Simulation summary

TiPd6Cu2 (space group C2/m) by DFT-r2SCAN -> interband ε2 (3 eV) 15, interband ε2 (5 eV) 5.9
Th2TlH4 (space group I4/mcm) by DFT-r2SCAN -> states at Fermi level with spin-orbit coupling 0.19 per eV per atom
HfPdCuZn (space group F-43m) by DFT-r2SCAN -> energy of formation -0.41 eV per atom
KFeTaS3 (space group P21/m) by DFT-HSE06 -> calculated band gap 0.41 eV
Ti3ZnB4 (space group Pmmm) by DFT-r2SCAN -> mean Bader basin volume (Ti) 9.1 Å³, mean Bader basin volume (Zn) 16.3 Å³, mean Bader basin volume (B) 9.3 Å³
TlRu(SO4)2 (space group C2/m) by DFT-HSE06 -> calculated band gap 2.40 eV
Y8As3NSe4 (space group R-3m) by DFT-r2SCAN -> quadrupole coupling size (N) 0.216 MHz, highest NQR line (N) 0.162 MHz
K3Y2BiS6 (space group C2/m) by r2SCAN+rVV10 -> volume 25.9 Å³ per atom
FeNiGe (space group P21/m) by DFT-r2SCAN -> mean Bader charge (Fe) 0.24 e, mean Bader charge (Ni) -0.17 e, mean Bader charge (Ge) -0.07 e
Ca5Al2Si2N8 (space group Pbcn) by DFT-r2SCAN -> electron mass (along b) 0.93 m_e, electron mass (along a) 1.5 m_e, electron mass (along c) 1.9 m_e
Ni4Cu9Al11 (space group Cmmm) by DFT-r2SCAN -> reflectance (450 nm) 66 %, reflectance (550 nm) 64 %, reflectance (633 nm) 65 %, reflectance (650 nm) 64 %
Zr2SnSb2 (space group P4/mbm) by DFT-r2SCAN -> absorption of a small sphere in water (400 to 700 nm) 11 μm²/μm³, absorption of a small sphere in water (700 to 1350 nm) 4.9 μm²/μm³
Nd2AlO3N (space group I4mm) by DFT-r2SCAN -> electron mass (in the ab plane) 0.30 m_e, electron mass (along c) 0.57 m_e
SmTl (space group P4/mmm) by DFT-r2SCAN -> states at the Fermi level per eV per atom of its element (Sm 5d) 0.82, states at the Fermi level per eV per atom of its element (Tl 6s) 0.038, states at the Fermi level per eV per atom of its element (Tl 6p) 0.25
Pd4CuZn8 (space group Pmm2) by DFT-r2SCAN -> absorption of a small sphere in water (400 to 700 nm) 20 μm²/μm³, absorption of a small sphere in water (700 to 1350 nm) 3.9 μm²/μm³
Li2YSc3S6 (space group C2/m) by DFT-r2SCAN -> nearest neighbours (Sc–S) 2.58 Å, nearest neighbours (Li–S) 2.65 Å, nearest neighbours (Y–S) 2.70 Å